Simulation summary

* PbF₄ (I4₁/a): PBE computed band gap 2.4 eV